{"formula": "(1 1 0)-oriented tetragonal MnFe4Ni5 surface", "sg": "P4/m", "case": "11.7 Å thick film", "xc": "r2SCAN+rVV10", "DOS near E_F (about ±0.2 eV) [states/eV per atom]": 0.601, "electron spin polarization in an energy window around E_F [%]": -52.03, "maximum local spin moment [Bohr magnetons]": 3.665}
{"formula": "monoclinic Sc4SbTeSeS", "sg": "P2/m", "xc": "LDA", "heat of formation [eV per atom]": -1.6}
{"formula": "(0 0 1)-oriented orthorhombic Ta2NbW3Mo6 surface", "sg": "Immm", "case": "6.7 Å thick film", "xc": "r2SCAN", "DOS near E_F (about ±0.2 eV) [states/eV per atom]": 0.992}
{"formula": "tetragonal Sc5CN4", "sg": "I4/m", "xc": "HSE06", "DOS near E_F (about ±0.4 eV) [states/eV per atom]": 0.219}
{"formula": "(0 1 0)-oriented monoclinic In2F3 surface", "sg": "C2/m", "case": "8.6 Å thick film", "xc": "HSE06", "E_vac − E_CBM [eV]": 3.1}
{"formula": "tetragonal CaZn4Si3", "sg": "P4/mmm", "case": "neutral Zn_Si (5-fold site), 32-atom supercell", "xc": "PBEsol", "DOS near E_F (about ±0.4 eV) [states/eV per atom]": 0.231}
{"formula": "hexagonal Y3IrPd2Al3", "sg": "P-62m", "xc": "PET-OMAD-S (machine-learned potential)", "heat of formation [eV per atom]": -0.9}
{"formula": "hexagonal Ti4InSbN2", "sg": "P-6m2", "xc": "MACE-MPA-0 (machine-learned potential)", "C44 [GPa]": 77.06, "ν (Hill average)": 0.277, "speed of sound (longitudinal, polycrystalline) [km s⁻¹]": 6.314, "polycrystalline shear wave velocity [km s⁻¹]": 3.507, "Debye temperature Θ_D from the average sound velocity [K]": 476.8}
{"formula": "orthorhombic MgCdZnS3", "sg": "Imm2", "xc": "TASK", "direction-averaged hole mass m_h (harmonic mean) [m₀]": 0.648}
{"formula": "tetragonal Sc5CSe4", "sg": "I4/m", "case": "neutral Sc_i, 30-atom simulation cell, with respect to the elemental phases", "xc": "BEEF-vdW", "remark": "doubtful: it includes the strain energy of another functional's geometry", "defect formation enthalpy ΔH_f [eV]": 3.7}
{"formula": "HfTiF6", "sg": "Fm-3m", "case": "Lu substituting for Hf, 1 in 4", "xc": "PBEsol", "DOS near E_F (about ±0.4 eV) [states/eV per atom]": 0.439, "electron spin polarization in an energy window around E_F [%]": 99.03, "net spin magnetic moment per cell [Bohr magnetons]": 7, "maximum local spin moment [Bohr magnetons]": 1.330}
{"formula": "(0 0 1)-oriented orthorhombic ZrAgAl surface", "sg": "Cmcm", "case": "10.8 Å thick film", "xc": "r2SCAN+SOC", "DOS near E_F (about ±0.2 eV) [states/eV per atom]": 0.609}
{"formula": "tetragonal Co3PtNi2Cu2Al8", "sg": "I4mm", "xc": "GAM", "remark": "doubtful: it includes the strain energy of another functional's geometry", "mixing energy relative to Co2NiCuAl4 and Pt2NiCuAl4 in the P4mm structure [meV atom⁻¹]": -4.706}
{"formula": "orthorhombic Rb3AuSn4", "sg": "Pmmn", "case": "Ni_Au, 1/4 substitution", "xc": "r2SCAN", "net spin magnetic moment per cell [Bohr magnetons]": 0.996, "maximum local spin moment [Bohr magnetons]": 0.565}
{"formula": "(0 1 0)-oriented monoclinic LuYO4 surface", "sg": "Cm", "case": "9.1 Å thick film", "xc": "r2SCAN+D3(BJ)-ATM", "E_vac − E_VBM [eV]": 4.3}
{"formula": "tetragonal Co3Pt", "sg": "I4/mmm", "case": "neutral V_Co (site 3 of 3), 32-site supercell, μ_Co at the Co-rich limit", "xc": "PBEsol", "remark": "doubtful: it relaxed to a cell whose proportions differ from the given one's by over 8%", "defect formation enthalpy ΔH_f [eV]": 1.7}
{"formula": "orthorhombic Mg4La2PtCu", "sg": "Amm2", "case": "Zn_Cu, 1/4 substitution", "xc": "PBEsol", "DOS near E_F (about ±0.4 eV) [states/eV per atom]": 0.616}
{"formula": "Cu5Zn2Al", "case": "slab model of the (100) surface, ~7 Å thick ({110} of the parent tetragonal lattice)", "xc": "GAM", "remark": "doubtful", "DOS near E_F (about ±0.2 eV) [states/eV per atom]": 0.387}
{"formula": "triclinic In4GaBAs6", "sg": "P1", "case": "neutral V_As (site 5 of 6), 36-atom simulation cell, with respect to the elemental phases", "xc": "r2SCAN+D3(BJ)", "remark": "doubtful: it includes the strain energy of another functional's geometry", "defect formation enthalpy ΔH_f [eV]": 1.8}
{"formula": "RaAg2SnSe4", "sg": "I222", "case": "(010) surface, 11.3 Å film", "xc": "HSE06", "calculated VBM–CBM gap [eV]": 2.0}
{"formula": "monoclinic ordered Cs1.5K0.5AgSb", "sg": "Pm", "case": "Au_Ag, 1/8 substitution", "xc": "r2SCAN", "a-axis length [angstrom]": 6.743, "unit-cell parameter b [angstrom]": 6.709, "c [angstrom]": 7.500, "⟨d⟩ from the doped site to its 2 NNs [angstrom]": 2.665, "volumetric strain based on volume per atom [%]": -0.105}
{"formula": "orthorhombic ordered In0.5Ga0.5BP2", "sg": "Amm2", "case": "Pb_In, 1/4 substitution", "xc": "HSE06", "remark": "doubtful: it includes the strain energy of another functional's geometry", "substitutional energy [eV]": 2.2}
{"formula": "monoclinic FeCo6Ga3", "sg": "P2_1/m", "xc": "r2SCAN", "heat of formation [eV per atom]": -0.2}
{"formula": "Zr2PtSi2", "sg": "P4/mbm", "case": "Cu substituting for Pt, 1 in 6", "xc": "r2SCAN", "a-axis length [angstrom]": 6.401, "c [angstrom]": 4.090, "⟨d⟩ from the doped site to its 4 NNs [angstrom]": 2.511, "volumetric strain based on volume per atom [%]": -0.327}
{"formula": "orthorhombic Pd8AuZn2", "sg": "Immm", "xc": "HSE06", "DOS near E_F (about ±0.4 eV) [states/eV per atom]": 0.606}
{"formula": "monoclinic ordered W0.5Mo0.5STe", "sg": "Pm", "case": "Sb_Te (site 2 of 4), 1/8 substitution", "xc": "rev-vdW-DF2", "remark": "doubtful: it includes the strain energy of another functional's geometry", "substitutional energy [eV]": 1.0}
{"formula": "orthorhombic Sr2SiS4", "sg": "Ama2", "case": "neutral Li_i, 28-atom simulation cell, with respect to the elemental phases", "xc": "r2SCAN+D3(BJ)-ATM", "defect formation enthalpy ΔH_f [eV]": 0.4}
{"formula": "triclinic Ca2AlGeAs", "sg": "P-1", "case": "P_As, 1/6 substitution", "xc": "AM05", "remark": "doubtful: it includes the strain energy of another functional's geometry", "substitutional energy [eV]": 0.0}
{"formula": "triclinic BaBi2F12", "sg": "P-1", "case": "nanosheet, thickness of 2 layers", "xc": "r2SCAN+D3(BJ)", "mean nearest-neighbor separation [angstrom]": 2.054, "vertical distance between the top and bottom atoms [angstrom]": 17.10, "mean interlayer d-spacing [angstrom]": 8.889}
{"formula": "(1 0 0)-oriented orthorhombic Nb3MoCN2 surface", "sg": "Immm", "case": "8.7 Å thick film", "xc": "PET-MAD-S 1.6 (machine-learned potential)", "surface energy per unit area [J m⁻²]": 1.6}
{"formula": "trigonal SrMgZn2Si2", "sg": "P-3m1", "xc": "MS-PBEl", "calculated VBM–CBM gap [eV]": 0.0}
{"formula": "(1 1 0)-oriented tetragonal Ni2AgCuIn8 surface", "sg": "P422", "case": "13.9 Å thick film", "xc": "BEEF-vdW", "remark": "doubtful: it includes the strain energy of another functional's geometry", "surface energy per unit area [J m⁻²]": 0.5}